1. hexagonal SiC (4H, P6₃mc) containing 3.8×10²⁰ Al atoms/cm³ in place of 0.781% of the C atoms, ordered array of neutral impurities on quasi-cubic (k) sites, 4 nearest-neighbor Si, pure host's r2SCAN lattice, local symmetry 3m, spin-orbit coupling neglected: r2SCAN (remark: not checked against measurements; another form is close in energy, and other methods may prefer it) Al-projected weight of the conduction-band edge 0.6 %, energy of the minority-spin conduction band edge relative to the majority-spin edge 0.007 eV